Calculated properties

GGA-PBEsol predicts that a (010) slab of orthorhombic InAgSe₂ (17.1 Å slab) has an ionisation energy of 5.44 eV.
SevenNet-0 (machine-learned potential) gives a neutral titanium interstitial defect in orthorhombic SnCd₂O₄ (28-site supercell, all Δμ = 0 relative to the elemental phases) an energy of formation of 0.01 eV.
LDA predicts that a lead substitutional on tin in tin titanium oxide SnTiO₃ (P-1, #2) (1 out of 6) (remark: doubtful: it includes the strain energy of another functional's geometry) has a substitutional energy of -0.08 eV.
mBEEF gives a germanium substitutional on silicon in magnesium scandium gold silicide MgScAu₂Si₂ (Amm2, #38) (1 out of 8) (remark: doubtful: it includes the strain energy of another functional's geometry) a substitutional energy of -0.15 eV.
r²SCAN+SOC predicts that a mercury substitutional on aluminum (next to 6 Al and 6 Ti) in r-Al₂Ti (1 out of 16) has a D(E) averaged from about 0.4 eV below to about 0.4 eV above EF of 0.427 states/eV per atom.
rVV10 predicts that a two-dimensional (2D) nanosheet of MoSSe (R3m, #160) (1-layer slab) (remark: doubtful) has an ionisation energy of 6.15 eV.
AM05 gives the (101) surface of MoNi4 (I4/m) (6.0 Å film) a D(E) averaged from about 0.2 eV below to about 0.2 eV above EF of 1.295 states/eV per atom.
r²SCAN+SOC gives a neutral rhodium vacancy (14-fold site) in intermetallic TaRh₂ (P6₃/mmc, #194) (supercell of 36 atoms) a D(E) averaged from about 0.4 eV below to about 0.4 eV above EF of 0.634 states/eV per atom.
RS-DDH gives a neutral Mg vacancy in KMgAuSe2 (P2/c) (30-atom cell) a calculated largest Eg near the Fermi energy of 2.447 eV and a calculated HOMO-LUMO gap of 2.447 eV.
HSE gives intermetallic Zr₂Sn (P6₃/mmc, #194) a D(E) averaged from about 0.4 eV below to about 0.4 eV above EF of 0.387 states/eV per atom.
MGGAC gives a sodium substitutional on tantalum (3-fold site) in tantalum aluminum carbide Ta₄AlC₃ (P6₃/mmc, #194) (doped with 12.5% sodium) a D(E) averaged from about 0.4 eV below to about 0.4 eV above EF of 0.279 states/eV per atom.
GGA-PBEsol predicts that a titanium substitutional on calcium in calcium aluminum oxide Ca₂Al₂O₅ (Ima2, #46) (1 out of 8) has a substitutional energy of 3.14 eV.
rMS-RPBEl predicts that a neutral selenium vacancy (site 1 of 2) in palladium selenide Pd₃Se₄ (R-3m, #166) (Pd-rich limit, 28-atom supercell) (remark: doubtful: it includes the strain energy of another functional's geometry) has an energy of formation of 0.82 eV.
GGA-PBEsol predicts that Fe substituting for Co in LaRh2CoB (P2/m) (1 in 6) has a lattice parameter a of 4.062 Å, a length of lattice vector b of 4.213 Å, a unit-cell parameter c of 4.213 Å, an average of the 2 shortest interatomic distances from the doping site of 2.057 Å and a ΔV/V (per-atom volumes) of 0.273 %.
LDA gives a neutral carbon interstitial defect in iron rhodium sulfide FeRh₂S₄ (I4₁/amd, #141) (28-site supercell, all Δμ = 0 relative to the elemental phases) (remark: doubtful: it includes the strain energy of another functional's geometry) an energy of formation of 2.13 eV.
rVV10 predicts that the zinc mercury sulfide Zn₂HgS₃ (P1, #1) has an electron band mass of 0.23 m₀.
GGA-PBEsol gives VMoP2 (P-3m1) a Debye temperature derived from elastic moduli of 671.8 K.
LDA predicts that a two-dimensional (2D) nanosheet of GeSb₂Te₄ (Pbam, #55) (1-layer slab) has an electron affinity of 4.13 eV.
r²SCAN+rVV10 gives a neutral tellurium vacancy (next to 6 Pb) in SnPb₃Se₂Te₂ (P4mm, #99) (32-site supercell, all Δμ = 0 relative to the elemental phases) an energy of formation of 2.17 eV.
HSE predicts that the scandium sodium niobium oxide ScNaNb₂O₇ (C2, #5) has a calculated E_gap of 5.51 eV.
PET-OMat-S (machine-learned potential) gives Cr₂LuLaCSi₂ (Cmcm, #63) a Voigt–Reuss–Hill shear modulus of 67.57 GPa, a Young's modulus (Voigt–Reuss–Hill average) of 155.0 GPa, a max. Γ phonon freq. (computed cell) of 662.7 cm-1, a La₂Cr₂CSi₂–Lu₂Cr₂CSi₂ mixing energy (I4/mmm endmembers as reference) of 27.23 meV atom⁻¹, a ν_VRH of 0.147 and a longitudinal acoustic velocity (polycrystalline average) of 4.997 km s⁻¹.
GGA-PBEsol gives Nb3Pd2Al3 (P-62m) a D(E) averaged from about 0.4 eV below to about 0.4 eV above EF of 0.606 states/eV per atom.
r²SCAN gives a platinum substitutional on iridium (13-fold site) in intermetallic Ti₅MnIr₆ (Immm, #71) (1 out of 12) a lattice parameter a of 4.160 Å, a length of lattice vector b of 6.932 Å, a unit-cell parameter c of 12.32 Å, an average of the 13 shortest interatomic distances from the doping site of 2.814 Å and a ΔV/V (per-atom volumes) of 0.320 %.
GGA-PBEsol predicts that a lead substitutional on gallium (site 1 of 3) in intermetallic Y₂RhNi₃Ga₄ (C222, #21) (1 out of 12) has a D(E) averaged from about 0.4 eV below to about 0.4 eV above EF of 0.591 states/eV per atom.